Computed values

Calculations on TaVB₂ (space group R3̄m, no. 166) (lattice fixed to that of TaVC₂) with PBE yield an average nearest-neighbor distance of 2.139 angstrom and a mean distance between the boron site and the 6 closest atoms of 2.169 angstrom. With PBE+D3(BJ), we obtain for ordered MoS₁.₅Se₀.₅ (space group P3m1, no. 156) ([112̄0], [0001] shear strain component = +2.4%) an average nearest-neighbor distance of 2.420 angstrom, a min. Mo–1NN distance of 2.395 angstrom and a largest Mo–ligand distance in the first coordination shell of 2.518 angstrom. Calculations on NiBi (space group P63/mmc) (on the lattice of NiSb) with PBEsol yield an average nearest-neighbor distance of 2.564 angstrom and a mean distance between the bismuth site and the 6 closest atoms of 2.592 angstrom. Calculations on CoTa₂ (space group Fm3̄m, no. 225) (lattice fixed to that of CoCu₂) with PBEsol yield an average nearest-neighbor distance of 2.353 angstrom and a mean distance between the tantalum site and the 4 closest atoms of 2.353 angstrom. With r2SCAN, we obtain for tetragonal CrB ([110], [001] shear strain component = +6.75%) an average nearest-neighbor distance of 1.933 angstrom, a min. B–1NN distance of 1.749 angstrom and a largest B–ligand distance in the first coordination shell of 1.800 angstrom. With r2SCAN, we obtain for smithsonite (ZnCO₃) ((0001) in-plane biaxial strain of +1.6%, no out-of-plane cell relaxation) an average nearest-neighbor distance of 1.459 angstrom, a min. C–1NN distance of 1.289 angstrom and a largest C–ligand distance in the first coordination shell of 1.289 angstrom. Calculations on a sheet of WS2 (+3% biaxial strain in its plane) with PBEsol yield an average nearest-neighbor distance of 2.420 angstrom, a geometric thickness (center to center of the outermost atoms) of 3.071 angstrom, a min. W–1NN distance of 2.420 angstrom and a largest W–ligand distance in the first coordination shell of 2.420 angstrom. With PBEsol, we obtain for 4H-Ag (space group P6₃/mmc, no. 194) ((0001) in-plane biaxial strain of +2.4%, no out-of-plane cell relaxation) an average nearest-neighbor distance of 2.886 angstrom, a min. Ag–1NN distance of 2.886 angstrom and a largest Ag–ligand distance in the first coordination shell of 2.940 angstrom. Calculations on a sheet of HfMoSe4 with PBEsol yield an average nearest-neighbor distance of 2.566 angstrom, a geometric thickness (center to center of the outermost atoms) of 3.407 angstrom, a unit-cell parameter a of 3.410 angstrom, a unit-cell parameter b of 5.998 angstrom and a mean distance between the hafnium site and the 6 closest atoms of 2.640 angstrom. Calculations on ordered Sc₀.₇₅Al₀.₂₅N (space group P2₁/m, no. 11) ((001) in-plane biaxial strain of -3.6%, no out-of-plane cell relaxation) with r2SCAN yield an average nearest-neighbor distance of 2.117 angstrom, a min. Al–1NN distance of 2.046 angstrom and a largest Al–ligand distance in the first coordination shell of 2.116 angstrom. Calculations on a 2D sheet of GaSe (lattice fixed to that of GaS) with PBEsol yield an average nearest-neighbor distance of 2.413 angstrom, a geometric thickness (center to center of the outermost atoms) of 4.937 angstrom and a mean distance between the selenium site and the 3 closest atoms of 2.413 angstrom. Calculations on ZnSnO₃ (space group C2/m, no. 12) (+2% [010] uniaxial strain, lateral dimensions fixed) with PBEsol yield an average nearest-neighbor distance of 1.971 angstrom, a min. O–1NN distance of 1.927 angstrom and a largest O–ligand distance in the first coordination shell of 2.225 angstrom. With r2SCAN, we obtain for ordered Ge₀.₁₂₅Si₀.₈₇₅C (space group P3m1, no. 156) (+2% [0001] uniaxial strain, lateral dimensions fixed) an average nearest-neighbor distance of 1.901 angstrom, a min. Ge–1NN distance of 1.931 angstrom and a largest Ge–ligand distance in the first coordination shell of 2.027 angstrom. Calculations on ordered WS₁.₂₅Se₀.₇₅ (space group Pm, no. 6) ((001) in-plane biaxial strain of +3%, no out-of-plane cell relaxation) with r²SCAN+D3(BJ) yield an average nearest-neighbor distance of 2.455 angstrom, a min. Se–1NN distance of 2.543 angstrom and a largest Se–ligand distance in the first coordination shell of 2.555 angstrom. With PBE, we obtain for Ga₄AsBi₃ (space group Amm2, no. 38) (lattice fixed to that of Ga₄AsSb₃) an average nearest-neighbor distance of 2.579 angstrom and a mean distance between the bismuth site and the 4 closest atoms of 2.690 angstrom. Calculations on AgCrS₂ (space group R3̄m, no. 166) (lattice fixed to that of AuCrS₂) with PBEsol yield an average nearest-neighbor distance of 2.316 angstrom and a mean distance between the silver site and the 2 closest atoms of 2.307 angstrom.